First-principles data

Crystal	Space group	System	Functional	Remark	E_f [eV]
SiGe7	R3m	neutral Ge vacancy (site 2 of 3), under +1.6% of biaxial strain in the (111) plane, 32-atom cell, Si-rich	optB88-vdW	doubtful: it includes the strain energy of another functional's geometry	2.44
Zn₃Cd₂S₄Se	Cm	neutral Cd vacancy defect (Vac_Cd) (site 2 of 2), 30-atom cell, from the pure elements	PBE	-	3.63
GeSi₂N₄	P2₁/m	neutral Cu interstitial defect (Cuᵢ), 28-atom cell, from the pure elements	PBE	-	3.94
indium gallium phosphide In₃GaP₄	R3m	neutral In vacancy defect (Vac_In) (site 2 of 3), 32-atom cell, from the pure elements	PBEsol+D3	doubtful: it includes the strain energy of another functional's geometry	3.97
NbSiC₂	P6₃mc	neutral H interstitial defect (Hᵢ), 32-atom cell, from the pure elements	revPBE	doubtful: it includes the strain energy of another functional's geometry	-0.01
Al-Cu compound AlCu	P-6m2	neutral B interstitial defect (Bᵢ), 36-atom cell, Cu-rich	PET-MAD-S 1.6 (machine-learned potential)	-	1.71
hafnium zirconium sulfide HfZr₂S₆	P-3m1	neutral O interstitial defect (Oᵢ), 36-atom cell, from the pure elements	MACE-MPA-0+D3(BJ) (machine-learned potential)	-	-1.64
titanium nickel germanide TiNiGe	Pnma	neutral H interstitial defect (Hᵢ), 24-atom cell, from the pure elements	vdW-DF2	doubtful: it includes the strain energy of another functional's geometry	0.60
Al₃In₅P₂Sb₆	Pm	neutral antisite In on the Sb sublattice (In_Sb) (site 4 of 6), 32-atom cell, from the pure elements	SevenNet-l3i5 (machine-learned potential)	-	0.94
Mg-Cu-Zn compound Mg₂Cu₃Zn	R-3m	neutral Cu vacancy defect (Vac_Cu), 24-atom cell, from the pure elements	PBE	-	1.01
GeSi₃O₈	Cmmm	neutral Si vacancy defect (Vac_Si) (site 2 of 2), 24-atom cell, from the pure elements	r2SCAN	doubtful: it includes the strain energy of another functional's geometry	15.05
Zr2AlN	P63/mmc	neutral N vacancy, 32-atom cell, from the pure elements	r2SCAN	doubtful: it includes the strain energy of another functional's geometry	4.84
HCdOCl	P63mc	neutral H vacancy, 32-atom cell, from the pure elements	RPBE	doubtful: it includes the strain energy of another functional's geometry	2.79
barium zirconium titanium oxide Ba₂ZrTiO₆	Fm-3m	neutral Zr vacancy defect (Vac_Zr), 40-atom cell, from the pure elements	PET-OMat-S+D3(BJ) (machine-learned potential)	-	15.09
TaSi₃C₂Ge₂	Pm	neutral C vacancy defect (Vac_C) (3-fold site), 32-atom cell, from the pure elements	PBE	-	1.76
CdCu3O4	P3m1	neutral Cu vacancy (site 3 of 3), 32-atom cell, from the pure elements	PBE+D3(BJ)	doubtful: it includes the strain energy of another functional's geometry	1.83
Ge₅SiN₈	R-3m	neutral N vacancy defect (Vac_N) (next to 4 Ge), 28-atom cell, from the pure elements	PBE	doubtful: it includes the strain energy of another functional's geometry	2.34
In4P3As	Amm2	neutral In-on-P antisite (site 2 of 2), 32-atom cell, from the pure elements	PBEsol	-	2.27
GeBi₂Sb₂Te₇	P3m1	neutral Te vacancy defect (Vac_Te) (site 5 of 7), 36-atom cell, from the pure elements	LDA	-	2.10
magnesium zinc oxide Mg₅ZnO₆	C2/m	neutral Mg vacancy defect (Vac_Mg) (site 2 of 3), 36-atom cell, from the pure elements	SevenNet-0+D3(BJ) (machine-learned potential)	-	7.65
indium gallium nitride In₂GaN₃	P3m1	neutral Ga vacancy defect (Vac_Ga) (site 2 of 2), 36-atom cell, from the pure elements	PBEsol	-	7.01
Ga₃As₂Sb	Cm	neutral antisite As on the Sb sublattice (As_Sb), 30-atom cell, from the pure elements	PBE+D3(BJ)	doubtful: it includes the strain energy of another functional's geometry	-0.35
RuCuAl4	R-3m	neutral Al vacancy (4-fold site), 24-atom cell, from the pure elements	r2SCAN	-	2.58
Ga₂SbAs	P-4m2	neutral Ga vacancy defect (Vac_Ga) (next to 2 As and 2 Sb), 24-atom cell, from the pure elements	LDA	-	2.37
W₄SSe₇	P3m1	neutral antisite S on the W sublattice (S_W) (site 2 of 4), 36-atom cell, from the pure elements	PET-OMAD-S+D3(BJ) (machine-learned potential)	-	4.33
Ge₂SnSiO₈	P1	neutral O vacancy defect (Vac_O) (site 2 of 8), 36-atom cell, from the pure elements	r2SCAN	-	3.17
TiSi₂O₆	C222	neutral O vacancy defect (Vac_O) (next to 1 Si and 1 Ti), 36-atom cell, from the pure elements	SevenNet-l3i5 (machine-learned potential)	-	5.68
zirconium titanium nitride ZrTi₄N₅	C2/m	neutral Ti vacancy defect (Vac_Ti) (site 1 of 2), 30-atom cell, from the pure elements	PBEsol	-	3.37
Ge₅C	P-1	neutral C vacancy defect (Vac_C), 24-atom cell, Ge-rich	SevenNet-l3i5 (machine-learned potential)	-	1.06
Al₂Ga₂PSb₃	P-4m2	neutral Sb vacancy defect (Vac_Sb) (next to 2 Al and 2 Ga), 32-atom cell, from the pure elements	MACE-MPA-0 (machine-learned potential)	-	2.68
Zn₂SeTe	P-4m2	neutral antisite Te on the Se sublattice (Te_Se), 32-atom cell, from the pure elements	PBE	doubtful: it includes the strain energy of another functional's geometry	0.69
pyrite-type iridium ditelluride	-	neutral antisite Te on the Ir sublattice (Te_Ir), 24-atom cell, Te-rich	optB88-vdW	doubtful: it includes the strain energy of another functional's geometry	2.93